Calculated properties

thermal ALD of TiSi2 on Si/Ti-terminated C54-TiSi2(131) (axes a < b < c) from TiCpCl3, then Si2Cl6, then H2, doses: 10 Pa for 2 s then 100 Pa for 10 s then 100 Pa for 10 s, with 5 s purges
functional: a mean-field microkinetic model on RPBE//rev-vdW-DF2 (worse than guessing on published processes)
remark: this model missed its lab check; the model has no sink for the precursor's carbon, so any that stays limits growth; no growth of TiSi2; that may be false, as this functional puts deposition too far uphill
net areal density of Si atoms added per cycle at 100 °C: 0.00 atoms/nm²
net areal density of Ti atoms added per cycle at 100 °C: 0.00 atoms/nm²